Calculated properties

* rock-salt PbSe (Fm-3m), substitutional Cl impurity at the Se site: HSE06 distance from the Cl atom to its nearest neighbour, Pb (charge +1) 3.19 Å, displacement of the Cl atom from the lattice site (charge +1) 0.01 Å
* galena (PbS) (Fm-3m), Cl on S's site: DD-RSH-CAM distance from the Cl atom to its nearest neighbour, Pb (charge +1) 3.12 Å, displacement of the Cl atom from the lattice site (charge +1) 0.00 Å